{"formula": "Cs2S2O3·H2O", "sg": "C2/m, #12", "xc": "r²SCAN", "splitting of the top two valence bands [eV]": 0.00}